| crystal | symmetry | case | method | remark | E_f [eV atom⁻¹] |
|---|---|---|---|---|---|
| cesium rubidium sulfide (CsRb3S2) | P-4m2, No. 115 | - | DFT-r2SCAN | - | -1.21 |
| Zr3Pt4As4 | I-42m | - | r²SCAN+D3(BJ) | - | -0.92 |
| Rh3IrAl4 | P4/mmm | - | MS2 | - | -1.09 |
| barium strontium oxide (BaSrO4) | C2/m, No. 12 | - | DFT-r2SCAN | doubtful: it includes the strain energy of another functional's geometry | -2.10 |
| Cd7MgSeTe7 | R3m, No. 160 | - | DFT-r2SCAN | - | -0.64 |
| TaNb2S3Se3 | P3m1, No. 156 | - | optB88-vdW | doubtful: it includes the strain energy of another functional's geometry | -1.06 |
| niobium titanium vanadium oxide (Nb2TiVO8) | Cmmm, No. 65 | - | DFT-HSE06 | - | -2.83 |
| TaNb3Pd2Si4 | Cm | - | DFT-r2SCAN | - | -0.68 |
| Ca4Cu4TeSSe4 | P-1, No. 2 | - | MS2 | doubtful: it includes the strain energy of another functional's geometry | -1.09 |
| HfVCSi | R3m, No. 160 | - | TPSS | doubtful: it includes the strain energy of another functional's geometry | -0.55 |
| intermetallic CoRuAgCu | Pmm2, No. 25 | - | DFT (LDA) | doubtful: it includes the strain energy of another functional's geometry | 0.49 |
| intermetallic MgIr2Sn2 | P4/nmm, No. 129 | - | OFR2 | - | -0.13 |
| cesium sodium hafnium sulfide (Cs2Na2HfS4) | C222, No. 21 | - | DFT-r2SCAN | - | -1.58 |
| YTaN2O | P4mm, No. 99 | - | RPA@r²SCAN | - | -1.94 |
| thallium tungsten bromide (Tl2WBr6) | Fm-3m, No. 225 | - | DFT-r2SCAN | - | -0.83 |
| intermetallic Mg2GaAl2 | P2/m, No. 10 | - | TM | doubtful: it includes the strain energy of another functional's geometry | -0.01 |
| hafnium tin sulfide (HfSnS4) | C2/m, No. 12 | - | rev-vdW-DF2 | - | -1.06 |
| Al4BN4As | R3m | - | DFT-PBEsol | - | -0.87 |
| Na2H4ScO4Cl | P4/nmm | - | AM05 | doubtful: it includes the strain energy of another functional's geometry | -1.79 |
| hafnium scandium bismuth arsenide (Hf3ScBi2As2) | P3m1, No. 156 | - | DFT-HSE06 | - | -0.86 |
| intermetallic Fe5CoNi | R3m, No. 160 | - | TM | doubtful: it includes the strain energy of another functional's geometry | 0.14 |
| SnSiMn6Ge4 | P6/mmm | - | DFT-r2SCAN | doubtful: it includes the strain energy of another functional's geometry | -0.06 |
| Rh6ZnPt | Cmmm | - | DFT-r2SCAN | - | -0.12 |
| lead cadmium sulfide (Pb3Cd2S5) | I4/mmm, No. 139 | - | optB88-vdW | doubtful: it includes the strain energy of another functional's geometry | -0.68 |
| indium aluminum oxide (In6Al2O) | Fm-3m, No. 225 | - | MACE-MPA-0 (machine-learned potential) | - | -0.06 |
| intermetallic Pd4Co3Sn2 | C2/m, No. 12 | - | DFT-PBEsol | - | -0.15 |
| SnGe3Te4 | R-3m, No. 166 | - | DFT-PBEsol | - | -0.13 |
| intermetallic Co9AgCu2 | P-1, No. 2 | P-1 configuration, 67% heteroatomic pairs | DFT-r2SCAN | doubtful: it includes the strain energy of another functional's geometry | 0.18 |
| HfTa3Cr4 | P4/mmm | - | TPSS | doubtful: it includes the strain energy of another functional's geometry | 0.06 |
| titanium zirconium carbide (Ti2ZrC) | P63/mmc, No. 194 | - | OFR2 | - | -0.54 |
| Cu3AsS3Se | Cm, No. 8 | - | DFT (LDA) | doubtful: it includes the strain energy of another functional's geometry | -0.26 |
| intermetallic Mg2ZnAl | P1, No. 1 | - | r²SCAN-L | doubtful: it includes the strain energy of another functional's geometry | -0.04 |